{"formula": "C2Co6GeSn", "sg": "P4/mmm, No. 123", "xc": "DFT-PBEsol", "formation enthalpy [eV/atom]": -0.07}
{"formula": "BiPd2Zn", "sg": "Fm-3m, No. 225", "case": "constrained to the Pd2AgBi lattice", "xc": "PET-OMAD-S (machine-learned potential)", "min. optical phonon freq. at Γ (imag. as negative) [1/cm]": 70.90}
{"formula": "ZrB2", "sg": "P6/mmm", "case": "on the lattice of TaB2", "xc": "DFT (LDA)", "density of electronic states g(E) within roughly 0.2 eV on either side of the Fermi level [states/eV per atom]": 0.098}
{"formula": "Ir2MgO4", "sg": "Fd-3m, No. 227", "case": "(001) biaxial strain, ε = +2%", "xc": "PET-OMAD-S (machine-learned potential)", "strain energy [meV/atom]": 5.736, "average in-plane stress (σ_xx + σ_yy)/2 (tensile > 0) [GPa]": 4.078}
{"formula": "GeIrNiSi", "sg": "Pmc2_1, No. 26", "case": "+3.6% uniaxial strain parallel to [001]", "xc": "DFT-r2SCAN", "a-axis length [Å]": 3.290, "b [Å]": 6.016, "c-axis length [Å]": 5.604, "density [g/cm^3]": 10.53, "average nearest-neighbor distance [Å]": 2.374, "shortest center-to-vertex distance in the Ge coordination polyhedron [Å]": 2.344}
{"formula": "Pb2TiNbO6", "sg": "P4/mmm", "xc": "MACE-MPA-0 (machine-learned potential)", "min. optical phonon freq. at Γ (imag. as negative) [1/cm]": -71.96}
{"formula": "thortveitite-type In2O7Si2", "xc": "DFT-PBEsol", "mean bond length between the Si site and its 4 nearest neighbours [Å]": 1.637}
{"formula": "CdCu", "sg": "Pm-3m, No. 221", "case": "(001)-plane biaxial strain: +1.5%, cell clamped out of plane", "xc": "optB88-vdW", "min. optical phonon freq. at Γ (imag. as negative) [1/cm]": 135.4}
{"formula": "F6FeKMn", "sg": "C2/c, No. 15", "xc": "PBE+U", "a-axis length [Å]": 10.59, "b [Å]": 10.72, "c-axis length [Å]": 7.423, "angle β between the conventional lattice vectors a and c [degrees]": 134.2}
{"formula": "GeN4SiSn", "sg": "Pm, No. 6", "case": "-1% uniaxial strain parallel to [100]", "xc": "DFT-PBEsol", "remark": "doubtful", "harmonic mean of the directional hole effective masses [m0]": 3.661}
{"formula": "BaBi4O12Sr", "sg": "P2/m, No. 10", "xc": "DFT-PBE", "conduction-band effective mass [m0]": 0.41}
{"formula": "MoS4W", "sg": "P-6m2, No. 187", "case": "(0001) biaxial strain, ε = +1.5%", "xc": "PBE+D3(BJ)", "harmonic mean of the directional hole effective masses [m0]": 0.620, "strain energy [meV/atom]": 6.650, "average in-plane stress (σ_xx + σ_yy)/2 (tensile > 0) [GPa]": 4.171}
{"formula": "Al8As5P3", "sg": "Pm, No. 6", "case": "-2.4% uniaxial strain parallel to [001]", "xc": "DFT (LDA)", "conduction-band effective mass [m0]": 0.31}
{"formula": "moncheite (PtTe2)", "xc": "DFT (LDA)", "density of electronic states g(E) within roughly 0.2 eV on either side of the Fermi level [states/eV per atom]": 0.428}
{"formula": "AlGaIn2O6", "sg": "Cm, No. 8", "case": "(001) biaxial strain, ε = -1%", "xc": "DFT-r2SCAN", "a-axis length [Å]": 12.02, "b [Å]": 3.092, "c-axis length [Å]": 6.449, "density [g/cm^3]": 6.085, "average nearest-neighbor distance [Å]": 1.930, "shortest center-to-vertex distance in the In coordination polyhedron [Å]": 1.982}
{"formula": "wurtzite GaN", "sg": "P63mc", "case": "+1% biaxial strain in the (0001) plane, other dimensions held", "xc": "rSCAN", "strain energy [meV/atom]": 3.447, "average in-plane stress (σ_xx + σ_yy)/2 (tensile > 0) [GPa]": 5.096}